{"compound": "Mo9Ge", "space_group": "No. 129", "method": "r²SCAN", "formation energy [eV/atom]": 0.0}
{"compound": "KNi2As2", "space_group": "No. 12", "system": "(001) slab, another cut, no spin", "method": "r²SCAN", "surface energy [J/m2]": 0.6}
{"compound": "LiCuO2", "space_group": "No. 12", "method": "r²SCAN", "density [g/cm³]": 4.58, "energy above competing phases [meV/atom]": 26, "cohesive energy [eV/atom]": 4.04}
{"compound": "WS2, doped with 10^19.25 cm⁻³ Ta, grown at 800 °C with anion share 0.7 and 10^−3.5 bar of hydrogen, annealed at 425 °C", "method": "Our DFT code (r2SCAN)", "remark": "hydrogen from H2 or its compound with the anion, whichever gives it the lower chemical potential", "log10 of the holes per cm³": 18.66, "log10 of the solubility per cm³": 20.61, "supersaturation [eV]": -0.733}
{"compound": "NeWS2", "space_group": "P-6m2", "method": "r2SCAN+rVV10", "volume [Å³/atom]": 19}
{"compound": "BAs doped to 10^19.36 cm⁻³ with beryllium, grown at 800 °C in 10^−1 bar of hydrogen with the anion chemical potential a fraction 0 of the way from the anion-poor to the anion-rich limit, and subsequently annealed at 700 °C", "method": "VASP (PBEsol with hybrid band edges)", "remark": "an upper limit", "log10 of the compensating charge per cm³": 12}
{"compound": "K3YF6", "space_group": "No. 14", "method": "r²SCAN", "net magnetic moment [μB/atom]": 0.0}
{"compound": "HfIrSn", "space_group": "No. 189", "system": "(10-11) slab", "method": "r²SCAN", "surface energy [J/m2]": 1.5}